Simulation summary

Task: estimate the HSEsol result for a Cd4HgSe2Te3(010) slab [#160] (9.0 Å thin film) (remark: doubtful: it includes the strain energy of another functional's geometry).
Answer: surface energy 0.26 J/m2